Relaxed structures from a DFT study of these cases:
- an N vacancy with added 2 H near the interface of Al2O3 on GaN(0001)
- an N vacancy near the interface of Al2O3 on GaN(0001)

They can include metastable forms and reference structures, such as a clean host or a free molecule. Learned potentials proposed many of the starting structures, and made any amorphous part.

A periodic cell (Al52Ga75H6N74O79, charge +3), relaxed in r2SCAN:
286
Lattice="11.4785 0 0 -0.4415 11.47 0 -0.3313 -0.3754 23.6772" pbc="T T T"
N 7.866 5.51 0.043
N 8.745 2.473 0.114
N 2.53 4.013 0.069
N 0.802 10.095 0.053
N 6.547 0.181 0.233
N 0.341 1.7 0.192
N 10.957 4.799 0.161
N 4.759 6.275 0.19
N 6.97 8.567 0.155
N 3.912 9.367 0.209
N 1.69 7.069 0.267
N 10.047 7.85 0.301
N 9.164 10.915 0.272
Ga 5.17 1.49 0.667
Ga 2.164 2.203 0.692
Ga 7.36 3.752 0.677
Ga 4.319 4.471 0.741
Ga 2.553 10.635 0.746
Ga 8.305 0.745 0.847
Ga 10.479 3.014 0.777
Ga 1.238 5.249 0.809
Ga 9.573 6.023 0.813
Ga 6.567 6.765 0.778
Ga 3.486 7.577 0.83
Ga 0.347 8.363 0.839
Ga 5.68 9.839 0.828
Ga 10.971 11.35 0.796
Ga 8.689 9.111 0.879
N 5.195 1.448 2.661
N 2.116 2.205 2.668
N 10.505 2.978 2.729
N 7.404 3.739 2.679
N 4.316 4.49 2.708
N 6.543 6.795 2.74
N 2.548 10.629 2.712
N 10.956 11.383 2.743
N 8.295 0.701 2.778
N 1.235 5.267 2.76
N 9.613 6.025 2.762
N 3.443 7.564 2.775
N 0.359 8.333 2.784
N 8.727 9.104 2.807
N 5.66 9.861 2.766
Ga 3.442 0.944 3.325
Ga 0.358 1.705 3.349
Ga 5.651 3.218 3.321
Ga 2.562 3.973 3.34
Ga 4.779 6.269 3.339
Ga 6.516 0.191 3.356
Ga 8.729 2.49 3.366
Ga 10.938 4.756 3.372
Ga 7.846 5.504 3.364
Ga 1.678 7.048 3.388
Ga 10.052 7.813 3.376
Ga 6.965 8.576 3.403
Ga 3.883 9.367 3.351
Ga 0.8 10.125 3.383
Ga 9.181 10.893 3.393
N 6.526 0.18 5.312
N 3.435 0.935 5.294
N 0.349 1.699 5.319
N 8.74 2.47 5.332
N 5.655 3.223 5.29
N 2.555 3.971 5.311
N 10.933 4.752 5.341
N 7.861 5.518 5.328
N 4.781 6.277 5.305
N 10.052 7.81 5.339
N 3.884 9.359 5.313
N 0.787 10.116 5.34
N 1.67 7.039 5.379
N 6.973 8.587 5.358
N 9.183 10.878 5.353
Ga 8.287 0.682 5.95
Ga 5.201 1.447 5.925
Ga 2.113 2.188 5.948
Ga 7.411 3.739 5.947
Ga 4.33 4.49 5.906
Ga 1.221 5.216 5.916
Ga 6.545 6.794 5.946
Ga 3.479 7.569 5.879
Ga 0.319 8.342 5.921
Ga 5.649 9.875 5.948
Ga 2.559 10.627 5.934
Ga 11.384 -0.077 5.969
Ga 10.502 2.964 5.962
Ga 9.614 6.033 5.972
Ga 8.744 9.092 5.978
N -0.083 -0.102 7.942
N 8.287 0.666 7.915
N 5.192 1.444 7.879
N 2.105 2.185 7.926
N 10.513 2.966 7.939
N 7.417 3.746 7.91
N 4.324 4.5 7.863
N 1.217 5.224 7.949
N 9.621 6.045 7.949
N 6.547 6.811 7.907
N 3.459 7.558 7.878
N 0.338 8.31 7.93
N 5.638 9.876 7.912
N 2.551 10.608 7.89
N 8.772 9.077 7.951
Ga 1.684 7.03 8.149
Ga 3.45 0.91 8.523
Ga 8.73 2.447 8.524
Ga 5.643 3.218 8.492
Ga 2.594 3.959 8.509
Ga 4.788 6.272 8.472
Ga 6.976 8.611 8.519
Ga 3.875 9.352 8.507
Ga 0.809 10.087 8.538
Ga 6.511 0.198 8.555
Ga 0.34 1.677 8.567
Ga 10.897 4.754 8.577
Ga 7.851 5.53 8.557
Ga 10.075 7.801 8.634
Ga 9.175 10.875 8.556
N 5.628 3.23 10.433
N 4.785 6.283 10.408
N 6.469 0.238 10.523
N 3.441 0.872 10.48
N 8.721 2.448 10.465
N 2.625 3.93 10.477
N 7.83 5.54 10.538
N 6.953 8.657 10.467
N 3.828 9.307 10.457
N 0.824 10.044 10.488
N 9.18 10.88 10.525
N 0.326 1.658 10.59
N 10.876 4.773 10.568
N 10.086 7.8 10.639
H 1.957 6.678 10.823
Ga 7.385 3.718 11.032
Ga -0.096 -0.164 11.13
Ga 2.154 2.135 11.078
Ga 10.43 2.937 11.135
Ga 4.387 4.524 11.069
Ga 1.209 4.998 11.115
Ga 6.519 6.854 11.082
Ga 3.595 7.557 11.126
Ga 8.686 9.133 11.15
Ga 5.608 9.922 11.092
Ga 2.558 10.585 11.146
Ga 8.255 0.683 11.195
Ga 5.134 1.512 11.179
Ga 9.534 6.039 11.319
Ga 0.042 8.657 11.568
H 8.29 0.594 12.731
O 7.27 3.354 12.849
O 1.972 2.057 12.908
O 1.068 4.532 12.884
O 4.779 4.786 12.906
O 6.502 7.359 12.854
O 3.79 7.503 12.941
O 5.247 10.014 12.893
O -0.234 10.098 12.867
O 4.669 1.992 12.979
O 0.768 7.486 13.045
O 8.955 8.947 12.988
O 2.501 10.652 13.024
O 10.302 2.85 13.052
O 9.065 6.175 13.171
H 1.525 8.007 13.382
Al 8.041 7.627 13.719
Al 0.494 2.607 13.752
Al 5.609 3.341 13.758
Al 8.654 2.938 13.908
Al 4.062 6.038 13.945
Al 5.258 8.418 13.854
Al 0.944 5.863 13.956
Al 4.057 10.905 14.017
Al 1.1 11.012 14.173
O 0.147 0.79 14.279
Al 3.092 2.22 14.307
Al 10.314 9.261 14.297
O 8.597 1.393 14.825
O 2.474 6.026 14.8
O 6.911 8.638 14.868
O 5.461 0.561 15.017
O 4.151 3.547 14.991
O -0.313 5.388 15.01
Al 9.381 5.792 14.967
O 4.262 9.45 15.019
O 3.027 0.541 15.094
O 5.053 6.871 15.092
O 9.607 7.736 15.142
Al 10.142 0.633 15.25
O 1.487 2.812 15.247
O 6.672 3.022 15.209
O 8.961 4.083 15.155
O 0.551 9.619 15.227
O 9.333 10.391 15.282
Al 6.965 1.218 15.618
O 7.53 6.015 15.626
Al 7.857 9.691 15.972
Al 6.462 7.342 16.169
Al 7.461 4.274 16.275
Al 2.473 6.546 16.511
O 7.082 11.102 16.541
Al 4.501 0.855 16.571
O 10.635 1.635 16.625
Al 4.315 3.96 16.725
O 2.634 8.268 16.746
Al 4.088 9.212 16.718
Al 0.864 2.274 16.823
Al -0.139 5.334 16.77
O 0.761 6.821 16.92
Al 0.904 8.899 16.887
O 9.685 5.921 17.009
O 7.883 8.332 17.115
O 6.126 1.518 17.241
Al 9.519 7.692 17.152
O 3.753 2.367 17.288
O 5.911 4.548 17.345
O 3.182 5.214 17.415
O 5.306 8.066 17.382
O 0.292 3.815 17.514
O 10.671 8.987 17.453
O 4.008 10.793 17.514
O 8.559 3.83 17.72
Al 9.606 2.447 17.875
Al 7.116 0.403 18.083
O 1.572 1.436 18.203
O 1.525 9.802 18.439
O 8.609 1.139 18.537
Al 9.044 5.364 18.728
Al 3.321 2.324 19.039
O 9.661 7.275 19.051
Al 5.071 7.694 19.103
Al 1.575 -0.051 19.209
Al 5.883 4.651 19.192
Al 10.288 9.379 19.16
O 5.936 10.851 19.298
O -0.604 11.086 19.302
O 10.591 2.271 19.354
Al 0.327 3.563 19.434
O 2.164 3.693 19.437
O 10.713 5.029 19.406
Al 2.927 5.348 19.414
O 4.644 6.02 19.407
O 3.745 8.837 19.429
O 8.698 10.177 19.39
Al 4.132 10.665 19.429
O 1.661 6.657 19.466
O 3.422 0.587 19.623
Al 9.89 0.561 19.651
O 4.828 3.272 19.66
O 7.526 5.203 19.692
Al 1.944 8.462 19.671
Al -0.217 6.717 19.859
O 6.508 8.127 19.945
Al 7.134 9.716 19.886
O 0.115 8.531 20.1
O 1.603 -0.297 21.137
O 6.753 2.108 21.314
O 0.509 3.661 21.32
O 3.047 5.171 21.326
O 9.336 0.689 21.372
O 4 10.62 21.359
O 3.411 2.293 21.534
O 5.804 4.785 21.532
O 2.047 8.644 21.49
Al 5.256 2.95 21.562
O 8.972 3.886 21.581
O 10.772 6.333 21.578
Al 3.176 0.458 21.693
Al 7.598 5.149 21.665
O 8.018 6.933 21.727
O 4.838 7.65 21.741
O 10.033 9.29 21.745
O 7.254 9.784 21.652
Al 2.236 3.66 21.847
Al 0.488 9.596 21.792
Al 8.352 2.167 21.91
Al 6.638 8.092 21.898
Al 10.599 4.548 21.978
Al 4.486 5.909 22.011
Al 3.669 9.001 22.037
Al 8.778 10.523 22.125
Al 9.618 7.554 22.154
H -0.017 1.305 22.847
H 6.253 -0.232 22.889
H 1.363 6.721 22.923
N 5.271 2.871 23.642
N 3.099 0.519 23.655

A periodic cell (Al52Ga75H6N74O79, charge +1), relaxed in r2SCAN:
286
Lattice="11.4785 0 0 -0.4415 11.47 0 -0.3313 -0.3754 23.6772" pbc="T T T"
N 7.875 5.514 0.04
N 0.807 10.101 0.043
N 8.756 2.478 0.113
N 2.536 4.018 0.06
N 10.963 4.804 0.148
N 6.977 8.569 0.149
N 6.555 0.188 0.227
N 0.347 1.707 0.194
N 4.764 6.277 0.185
N 3.918 9.373 0.198
N 1.696 7.075 0.255
N 10.052 7.851 0.295
N 9.17 10.917 0.267
Ga 5.175 1.497 0.668
Ga 2.172 2.212 0.698
Ga 7.367 3.757 0.681
Ga 4.321 4.477 0.749
Ga 2.558 10.641 0.747
Ga 10.488 3.026 0.787
Ga 1.243 5.256 0.807
Ga 9.585 6.026 0.821
Ga 6.573 6.767 0.781
Ga 3.492 7.583 0.829
Ga 0.352 8.369 0.837
Ga 5.685 9.844 0.824
Ga 10.979 11.355 0.798
Ga 8.315 0.751 0.85
Ga 8.698 9.111 0.883
N 5.205 1.464 2.655
N 2.127 2.227 2.67
N 10.52 2.999 2.734
N 7.414 3.753 2.678
N 4.321 4.505 2.71
N 1.246 5.282 2.746
N 6.554 6.806 2.738
N 2.557 10.643 2.708
N 10.97 11.396 2.741
N 8.309 0.716 2.776
N 9.632 6.037 2.767
N 3.456 7.578 2.76
N 0.371 8.347 2.77
N 8.745 9.113 2.807
N 5.673 9.874 2.757
Ga 3.45 0.961 3.331
Ga 5.658 3.237 3.33
Ga 6.528 0.206 3.357
Ga 0.371 1.72 3.36
Ga 8.744 2.508 3.376
Ga 2.563 3.999 3.368
Ga 10.965 4.776 3.405
Ga 7.863 5.521 3.375
Ga 4.784 6.287 3.356
Ga 1.69 7.062 3.395
Ga 10.078 7.825 3.402
Ga 6.979 8.588 3.406
Ga 3.893 9.376 3.359
Ga 0.811 10.129 3.399
Ga 9.195 10.904 3.398
N 6.543 0.205 5.303
N 3.445 0.967 5.289
N 0.363 1.72 5.321
N 8.762 2.497 5.334
N 5.665 3.25 5.29
N 2.553 4.014 5.331
N 7.881 5.541 5.33
N 4.787 6.303 5.308
N 1.69 7.062 5.338
N 3.9 9.378 5.304
N 0.802 10.121 5.346
N 9.2 10.898 5.347
N 10.973 4.784 5.366
N 10.091 7.828 5.357
N 6.997 8.605 5.35
Ga 5.214 1.471 5.927
Ga 4.332 4.518 5.927
Ga 3.459 7.587 5.93
Ga 5.665 9.893 5.943
Ga 2.575 10.65 5.932
Ga -0.073 -0.062 5.975
Ga 8.308 0.705 5.954
Ga 2.123 2.227 5.965
Ga 10.529 2.999 5.986
Ga 7.425 3.764 5.955
Ga 1.254 5.303 6.027
Ga 9.64 6.052 5.998
Ga 6.552 6.815 5.953
Ga 0.38 8.328 6.001
Ga 8.773 9.107 5.984
N -0.067 -0.071 7.934
N 8.313 0.697 7.909
N 5.21 1.474 7.872
N 2.113 2.222 7.933
N 7.428 3.772 7.909
N 4.322 4.523 7.876
N 6.565 6.833 7.902
N 3.478 7.602 7.859
N 8.799 9.1 7.947
N 5.678 9.912 7.889
N 2.574 10.647 7.871
N 10.536 3.004 7.956
N 1.256 5.322 8.02
N 9.644 6.059 7.968
N 0.4 8.316 7.962
Ga 6.533 0.227 8.549
Ga 3.461 0.942 8.519
Ga 8.748 2.481 8.53
Ga 5.647 3.252 8.496
Ga 4.784 6.316 8.468
Ga 6.999 8.635 8.514
Ga 3.909 9.384 8.489
Ga 0.831 10.109 8.526
Ga 0.353 1.701 8.588
Ga 2.576 4.006 8.553
Ga 10.954 4.795 8.625
Ga 7.867 5.557 8.565
Ga 10.127 7.827 8.625
Ga 9.198 10.899 8.559
Ga 1.774 7.122 8.727
N 5.624 3.261 10.433
N 4.745 6.323 10.396
N 3.895 9.38 10.421
N 6.49 0.269 10.505
N 3.459 0.898 10.464
N 8.711 2.468 10.464
N 2.609 3.915 10.525
N 7.818 5.569 10.537
N 6.981 8.678 10.456
N 0.848 10.117 10.465
N 9.193 10.9 10.523
N 0.323 1.669 10.601
N 10.883 4.768 10.625
N 10.119 7.815 10.625
Ga 3.352 7.589 10.948
Ga 7.38 3.746 11.034
Ga 2.157 2.114 11.103
Ga 4.37 4.564 11.053
Ga 6.466 6.888 11.054
Ga 8.726 9.138 11.127
Ga 5.623 9.943 11.066
Ga 2.6 10.602 11.116
Ga -0.082 -0.165 11.155
Ga 8.262 0.698 11.19
Ga 5.147 1.531 11.162
Ga 10.416 2.933 11.162
Ga 1.197 4.901 11.305
Ga 9.535 6.059 11.301
Ga 0.191 8.601 11.459
H 1.79 6.161 12.07
H 8.265 0.596 12.727
O 7.245 3.353 12.848
O 6.494 7.366 12.832
O 3.806 7.554 12.812
O -0.205 10.132 12.83
O 1.959 1.893 12.932
O 4.739 4.775 12.908
O 5.287 10.054 12.877
O 4.674 1.958 12.97
O 0.874 4.206 13.04
O 8.957 8.947 12.968
O 2.526 10.658 13.003
O 10.224 2.704 13.055
O 9.035 6.173 13.154
O 0.445 7.578 13.229
Al 5.579 3.328 13.747
Al 8.03 7.635 13.683
H 1.107 8.128 13.694
Al 0.469 2.552 13.752
Al 0.914 5.783 13.816
Al 4.016 6.112 13.824
Al 5.231 8.434 13.769
Al 8.621 2.899 13.907
Al 4.07 10.914 13.984
Al 1.086 10.994 14.107
Al 10.34 9.203 14.219
O 0.139 0.753 14.323
Al 3.065 2.168 14.319
O 2.436 6.01 14.698
O 6.898 8.623 14.846
O 8.585 1.367 14.856
Al 9.372 5.783 14.927
O 5.477 0.536 15.015
O 4.142 3.469 14.989
O -0.322 5.425 14.98
O 5 6.874 15.043
O 4.259 9.447 14.976
O 3.057 0.506 15.12
O 8.952 4.074 15.134
O 9.564 7.717 15.137
O 6.668 3.002 15.199
O 0.576 9.577 15.186
O 9.35 10.341 15.25
Al 10.129 0.59 15.255
O 1.489 2.74 15.27
Al 6.96 1.2 15.621
O 7.503 5.991 15.637
Al 7.864 9.663 15.94
Al 6.425 7.328 16.112
Al 7.453 4.258 16.256
Al 2.475 6.524 16.415
Al 4.482 0.83 16.543
O 7.1 11.072 16.541
O 10.615 1.595 16.645
Al 4.298 3.932 16.699
Al -0.136 5.325 16.719
O 2.639 8.245 16.707
Al 4.085 9.198 16.667
Al 0.841 2.244 16.826
O 0.778 6.801 16.905
Al 0.908 8.862 16.852
O 9.691 5.906 17.012
Al 9.504 7.68 17.103
O 7.871 8.324 17.108
O 6.12 1.487 17.24
O 3.756 2.345 17.301
O 5.895 4.513 17.333
O 3.172 5.207 17.366
O 5.295 8.05 17.351
O 10.677 8.959 17.429
O 0.266 3.804 17.5
O 4.009 10.764 17.5
O 8.547 3.815 17.711
Al 9.589 2.429 17.873
Al 7.115 0.372 18.071
O 1.557 1.433 18.223
O 1.526 9.782 18.422
O 8.593 1.126 18.552
Al 9.043 5.354 18.708
Al 3.323 2.313 19.04
O 9.662 7.276 19.046
Al 5.068 7.68 19.069
Al 10.283 9.348 19.132
Al 1.571 -0.071 19.197
Al 5.88 4.634 19.165
O 5.934 10.825 19.29
O -0.608 11.062 19.287
O 10.581 2.259 19.354
Al 0.321 3.553 19.415
O 2.164 3.694 19.415
O 10.698 5.013 19.423
Al 2.919 5.346 19.379
O 4.639 6.005 19.377
O 3.743 8.815 19.426
O 8.7 10.158 19.382
Al 4.128 10.643 19.404
O 1.65 6.646 19.462
Al 9.889 0.542 19.643
O 3.424 0.569 19.612
O 4.835 3.26 19.668
O 7.522 5.192 19.68
Al 1.939 8.449 19.657
Al -0.225 6.708 19.848
O 6.496 8.107 19.933
Al 7.135 9.69 19.868
O 0.113 8.525 20.094
O 1.602 -0.304 21.126
O 6.757 2.103 21.323
O 0.514 3.652 21.308
O 3.052 5.166 21.31
O 3.999 10.61 21.347
O 9.337 0.678 21.367
O 3.405 2.287 21.518
O 5.807 4.786 21.534
O 2.046 8.637 21.48
Al 5.261 2.951 21.559
O 8.973 3.882 21.576
O 10.775 6.333 21.573
O 7.258 9.769 21.636
Al 3.177 0.45 21.682
Al 7.6 5.144 21.658
O 8.02 6.929 21.716
O 4.837 7.642 21.74
O 10.034 9.284 21.745
Al 2.239 3.66 21.841
Al 0.486 9.589 21.783
Al 8.36 2.162 21.911
Al 6.636 8.083 21.894
Al 10.604 4.545 21.963
Al 4.485 5.903 22.01
Al 3.668 8.995 22.027
Al 8.778 10.513 22.122
Al 9.62 7.549 22.15
H -0.011 1.316 22.85
H 6.261 -0.221 22.884
H 1.369 6.728 22.912
N 3.104 0.524 23.647
N 5.274 2.877 23.638

A periodic cell (Al52Ga75H6N74O79, charge +3), relaxed in r2SCAN:
286
Lattice="11.4785 0 0 -0.4415 11.47 0 -0.3313 -0.3754 23.6772" pbc="T T T"
N 7.868 5.515 0.044
N 8.747 2.481 0.123
N 2.531 4.02 0.085
N 0.803 10.108 0.061
N 6.548 0.192 0.24
N 0.343 1.711 0.204
N 10.961 4.804 0.162
N 4.761 6.28 0.188
N 6.972 8.574 0.161
N 3.914 9.378 0.213
N 1.691 7.08 0.266
N 10.051 7.857 0.293
N 9.168 10.923 0.277
Ga 5.171 1.503 0.679
Ga 2.165 2.212 0.71
Ga 7.36 3.76 0.686
Ga 10.48 3.025 0.789
Ga 4.32 4.481 0.752
Ga 1.238 5.262 0.815
Ga 9.578 6.032 0.812
Ga 6.567 6.772 0.781
Ga 3.489 7.587 0.831
Ga 0.347 8.374 0.841
Ga 5.682 9.849 0.831
Ga 2.556 10.645 0.758
Ga 10.973 11.362 0.807
Ga 8.307 0.752 0.854
Ga 8.694 9.116 0.88
N 5.191 1.469 2.671
N 2.114 2.228 2.684
N 10.504 2.998 2.741
N 7.399 3.757 2.686
N 4.312 4.511 2.718
N 6.54 6.812 2.743
N 2.545 10.648 2.723
N 8.294 0.718 2.784
N 1.232 5.289 2.759
N 9.613 6.044 2.762
N 3.443 7.584 2.772
N 0.356 8.354 2.782
N 8.729 9.121 2.81
N 5.659 9.88 2.768
N 10.956 11.403 2.754
Ga 3.438 0.966 3.336
Ga 5.644 3.241 3.331
Ga 4.774 6.291 3.349
Ga 6.513 0.211 3.358
Ga 0.357 1.725 3.363
Ga 8.725 2.51 3.369
Ga 2.555 4.001 3.354
Ga 10.941 4.78 3.381
Ga 7.846 5.525 3.367
Ga 1.677 7.069 3.389
Ga 10.056 7.83 3.385
Ga 6.963 8.594 3.401
Ga 3.881 9.385 3.357
Ga 0.797 10.139 3.395
Ga 9.18 10.91 3.397
N 6.517 0.209 5.313
N 3.427 0.97 5.306
N 0.346 1.727 5.338
N 8.731 2.499 5.335
N 5.641 3.254 5.302
N 2.541 4.016 5.325
N 10.936 4.786 5.348
N 7.855 5.545 5.331
N 4.771 6.308 5.314
N 10.057 7.834 5.348
N 3.878 9.39 5.316
N 1.667 7.071 5.358
N 6.968 8.614 5.354
N 0.781 10.135 5.354
N 9.179 10.906 5.36
Ga 8.277 0.71 5.946
Ga 5.194 1.475 5.931
Ga 7.399 3.769 5.949
Ga 4.314 4.524 5.921
Ga 6.537 6.824 5.944
Ga 3.457 7.599 5.895
Ga 5.645 9.902 5.946
Ga 2.552 10.659 5.935
Ga 11.382 -0.055 5.974
Ga 2.112 2.236 5.957
Ga 10.494 3.004 5.957
Ga 1.218 5.279 5.955
Ga 9.61 6.058 5.978
Ga 0.332 8.35 5.951
Ga 8.741 9.112 5.97
N 8.268 0.698 7.913
N 5.182 1.477 7.888
N 2.108 2.253 7.942
N 10.493 3.013 7.931
N 7.396 3.776 7.914
N 4.298 4.539 7.888
N 6.541 6.846 7.905
N 3.458 7.612 7.863
N 0.34 8.333 7.947
N 8.758 9.104 7.94
N 5.642 9.916 7.911
N 2.54 10.657 7.896
N -0.091 -0.066 7.966
N 1.201 5.297 7.973
N 9.606 6.069 7.952
Ga 1.706 7.088 8.374
Ga 3.438 0.958 8.528
Ga 0.337 1.744 8.521
Ga 8.713 2.479 8.513
Ga 5.621 3.253 8.497
Ga 4.777 6.321 8.452
Ga 6.967 8.644 8.526
Ga 3.879 9.405 8.492
Ga 0.809 10.103 8.534
Ga 9.143 10.898 8.526
Ga 6.497 0.232 8.57
Ga 2.553 4.04 8.553
Ga 10.89 4.794 8.596
Ga 7.836 5.56 8.554
Ga 10.061 7.828 8.625
H 2.03 7.191 10.207
N 5.587 3.266 10.444
N 4.755 6.346 10.4
N 6.445 0.27 10.55
N 3.418 0.933 10.489
N 0.324 1.723 10.534
N 8.683 2.458 10.453
N 7.784 5.563 10.533
N 6.949 8.691 10.475
N 3.838 9.401 10.452
N 0.803 10.038 10.521
N 9.154 10.902 10.514
N 2.54 4.081 10.551
N 10.803 4.766 10.592
N 10.046 7.81 10.611
Ga -0.099 -0.109 10.864
Ga 7.363 3.742 11.022
Ga 3.519 7.628 10.969
Ga 2.137 2.217 11.072
Ga 10.388 2.934 11.121
Ga 4.357 4.589 11.057
Ga 6.487 6.89 11.067
Ga 5.606 9.947 11.123
Ga 8.233 0.706 11.204
Ga 5.111 1.549 11.195
Ga 8.7 9.143 11.16
Ga 2.537 10.639 11.157
Ga 1.05 5.036 11.316
Ga 9.491 6.062 11.309
Ga 0.124 8.456 11.531
O 0.858 6.781 12.346
H 8.278 0.594 12.737
O 7.317 3.332 12.843
O 2.018 1.918 12.879
O 4.878 4.813 12.851
O 3.681 7.448 12.905
O 6.418 7.353 12.85
O 5.201 9.947 12.917
O 4.67 2.055 13.042
O 10.305 2.74 13.03
O 1.027 4.244 13.013
O 8.859 8.953 13.005
O -0.104 9.594 13.005
O 2.488 10.616 13.05
O 8.993 6.175 13.158
H 2.901 7.834 13.333
Al 0.536 2.513 13.691
Al 5.693 3.372 13.72
Al 7.963 7.607 13.702
Al 8.709 2.891 13.888
Al 0.918 5.759 13.864
Al 5.244 8.362 13.895
Al 0.977 10.745 14.052
Al 4.047 10.875 14.067
O 0.139 0.624 14.156
Al 4.063 5.668 14.172
Al 3.126 2.186 14.271
Al 10.237 9.137 14.325
O 8.633 1.373 14.839
O 2.399 6.056 14.781
Al 9.335 5.782 14.949
O 6.862 8.589 14.903
O 5.606 0.438 14.986
O 4.122 3.857 14.953
O -0.346 5.453 14.977
O 4.176 9.363 15.019
O 3.242 0.585 15.129
O 8.958 4.055 15.133
O 5.008 6.808 15.086
Al 10.169 0.551 15.214
O 1.52 2.683 15.214
O 6.623 2.999 15.226
O 9.549 7.684 15.159
O 9.312 10.323 15.282
O 0.546 9.61 15.357
Al 7.019 1.178 15.626
O 7.492 5.965 15.601
Al 7.84 9.635 16.003
Al 6.432 7.279 16.191
Al 7.467 4.236 16.28
Al 4.548 0.822 16.517
Al 2.399 6.532 16.525
O 10.682 1.554 16.587
O 7.141 11.072 16.588
Al -0.182 5.302 16.738
Al 4.051 9.178 16.74
Al 0.89 2.224 16.798
Al 4.343 4.004 16.751
O 2.597 8.235 16.816
O 9.644 5.88 17.006
O 0.71 6.776 16.985
Al 0.882 8.901 16.957
O 7.856 8.268 17.137
O 6.153 1.489 17.229
O 3.805 2.387 17.219
Al 9.497 7.645 17.221
O 5.936 4.565 17.372
O 3.183 5.232 17.413
O 5.279 8.029 17.382
O 0.263 3.766 17.454
O 10.638 8.957 17.501
O 4.027 10.773 17.508
O 8.575 3.777 17.708
Al 9.66 2.413 17.835
Al 7.143 0.397 18.101
O 1.623 1.427 18.188
O 8.638 1.138 18.538
O 1.523 9.803 18.479
Al 9.054 5.312 18.735
Al 3.329 2.313 18.971
O 9.644 7.204 19.07
Al 5.068 7.686 19.114
Al 1.596 -0.045 19.228
Al 5.889 4.641 19.227
Al 10.302 9.4 19.194
O 10.63 2.25 19.33
O 5.947 10.855 19.313
O -0.588 11.097 19.318
Al 0.35 3.547 19.418
O 2.174 3.686 19.391
O 10.742 4.997 19.386
Al 2.931 5.34 19.421
O 4.647 6.012 19.423
O 3.751 8.837 19.442
O 8.706 10.175 19.409
Al 4.142 10.667 19.428
O 1.674 6.649 19.491
O 3.44 0.595 19.619
O 4.822 3.257 19.647
Al 9.902 0.569 19.663
O 7.542 5.168 19.703
Al 1.948 8.451 19.691
Al -0.211 6.692 19.848
O 6.508 8.125 19.947
Al 7.138 9.712 19.896
O 0.11 8.508 20.104
O 1.616 -0.288 21.149
O 6.753 2.107 21.323
O 0.528 3.648 21.313
O 3.054 5.151 21.327
O 9.342 0.695 21.379
O 4.005 10.626 21.365
O 5.808 4.779 21.52
O 2.047 8.651 21.503
O 3.421 2.294 21.561
Al 5.251 2.942 21.568
O 8.984 3.877 21.584
O 10.771 6.314 21.569
Al 3.187 0.466 21.708
Al 7.608 5.143 21.67
O 8.019 6.931 21.727
O 4.838 7.649 21.744
O 10.041 9.296 21.742
O 7.26 9.78 21.66
Al 0.495 9.606 21.808
Al 8.352 2.167 21.921
Al 2.244 3.65 21.873
Al 6.64 8.09 21.906
Al 10.614 4.534 21.978
Al 4.488 5.905 22.009
Al 3.673 9.008 22.042
Al 9.626 7.548 22.142
Al 8.783 10.525 22.131
H 6.252 -0.216 22.895
H -0.013 1.317 22.86
H 1.363 6.731 22.923
N 3.101 0.528 23.67
N 5.273 2.881 23.651
